Calculated properties

r2SCAN on r2SCAN+rVV10 geometries gives a Cl atom (in Cl3Hf; bonded to Hf; Cl-Hf 2.36 Å) of the adsorbed product of the step O-H* + HfCl4 → O-HfCl3* + HCl on amorphous Al2O3 surface with OH at an areal density of 7.2 nm⁻² (adsorbed at a surface density of 0.90 × 10¹⁴ per cm²) (remark: one small patch, and a learned potential made the glass; the surface is metastable, as it has a lower form; the product may have lower forms) a net Bader charge of the chlorine atom in the ground state of -0.63 e, a final-state partial charge on Cl from Bader analysis, including the charge of the core hole of 0.09 e and a Bader electron gain ΔN of the adsorbate in response to core ionization (overestimates the transferred charge) of 0.22. r2SCAN on r2SCAN+rVV10 geometries predicts that a Cl atom (bonded to Si of the surface) of reacted SiCl4 (split into Cl3Si (on N and Si) and Cl (on Si)) on clean β-Si3N4(0001) slab (adsorbed at a surface density of 0.67 × 10¹⁴ per cm²) (remark: the surface is metastable, as it has a lower form; other products may be lower) has a net Bader charge of the chlorine atom in the ground state of -0.74 e, a final-state partial charge on Cl from Bader analysis, including the charge of the core hole of 0.01 e and a Bader electron gain ΔN of the adsorbate in response to core ionization (overestimates the transferred charge) of 0.21. r2SCAN on r2SCAN+rVV10 geometries gives a Cl atom (in Cl5Si2; bonded to Si; Cl-Si 2.07 Å; one of 4 alike) of reacted Si2Cl6 (split into Cl5Si2 (on Si) and Cl (on Si)) on pristine p(2×2)-reconstructed Si(100) with buckled dimers (adsorbed at a surface density of 0.85 × 10¹⁴ per cm²) (remark: other products may be lower) a net Bader charge of the chlorine atom in the ground state of -0.75 e, a final-state partial charge on Cl from Bader analysis, including the charge of the core hole of -0.03 e, a Bader electron gain ΔN of the adsorbate in response to core ionization (overestimates the transferred charge) of 0.35 and a spread of the Cl 2p3/2 initial-state shifts across like atoms (highest minus lowest) of 0.16 eV. r2SCAN on r2SCAN+rVV10 geometries predicts that a Cl atom (bonded to 3 Mo of the surface; one of 3 alike) of reacted PCl3 (split into P (on Mo) and 3 × Cl (on Mo)) on clean Mo(110) surface (adsorbed at a surface density of 0.89 × 10¹⁴ per cm²) (remark: other products may be lower) has a net Bader charge of the chlorine atom in the ground state of -0.62 e, a final-state partial charge on Cl from Bader analysis, including the charge of the core hole of -0.10 e, a Bader electron gain ΔN of the adsorbate in response to core ionization (overestimates the transferred charge) of 0.56 and a spread of the Cl 2p3/2 initial-state shifts across like atoms (highest minus lowest) of 0.06 eV. r²SCAN predicts that the complex formed by a Cl substitutional on O and an O self-interstitial (Cl_O–O_i) in monoclinic zirconium(IV) oxide (charge -1, on the O site with 3 Zr at 2.05 to 2.16 Å, atom: Cl with 4 Zr at 2.47 to 2.84 Å and 10 O at 2.53 to 3.05 Å, part of the defect) has a net Bader charge on Cl in the ground state of -0.69 e. r2SCAN on r2SCAN+rVV10 geometries gives a Cl atom (bonded to 3 Ru of the surface) of the adsorbed product of the step TiCl4 → TiCl3* + Cl* on Ru(0001), with a quarter layer of O in hcp hollows (2×2) (coverage 0.99 per nm²) (remark: the product may have lower forms) a net Bader charge of the chlorine atom in the ground state of -0.40 e, a final-state partial charge on Cl from Bader analysis, including the charge of the core hole of 0.01 e and a Bader electron gain ΔN of the adsorbate in response to core ionization (overestimates the transferred charge) of 0.64. r2SCAN on r2SCAN+rVV10 geometries gives a Cl atom (bonded to Si; one of 2 alike) of intact adsorbed Si2Cl6 on amorphous InGaZnO4 surface with OH at an areal density of 6.9 nm⁻² (adsorbed at a surface density of 0.86 × 10¹⁴ per cm²) (remark: one small patch, and a learned potential made the glass; the surface is metastable, as it has a lower form; at best metastable, as a reacted form is lower; a bond of the surface opens) a net Bader charge of the chlorine atom in the ground state of -0.73 e, a final-state partial charge on Cl from Bader analysis, including the charge of the core hole of 0.02 e and a Bader electron gain ΔN of the adsorbate in response to core ionization (overestimates the transferred charge) of 0.16. r2SCAN on r2SCAN+rVV10 geometries predicts that a Cl atom (in Cl3MoO; bonded to Mo, and to Ir of the surface; Cl-Mo 2.51 Å, Cl-surface Ir 2.40 Å) of reacted MoOCl4 (split into Cl3MoO (on Ir) and Cl (on Ir)) on clean Ir(111) surface (adsorbed at a surface density of 0.98 × 10¹⁴ per cm²) (remark: other products may be lower) has a net Bader charge of the chlorine atom in the ground state of -0.45 e, a final-state partial charge on Cl from Bader analysis, including the charge of the core hole of 0.02 e and a Bader electron gain ΔN of the adsorbate in response to core ionization (overestimates the transferred charge) of 0.70.